Calculated properties

MnCoSn (space group P63/mmc) by PET-OMat-S (machine-learned potential) → E_form 0.00 eV per atom
Ta2WCo9 (space group No. 160), uniaxially strained by -0.75% along [11-20] by PBEsol → volume 11.3 Å^3/atom
PdNiGe2 (space group No. 31) by PBE → longest center-to-vertex distance in the Pd coordination polyhedron 2.953 Å
cubic perovskite BaZrO3, under 9 GPa by PBEsol → electron effective mass 0.48 m₀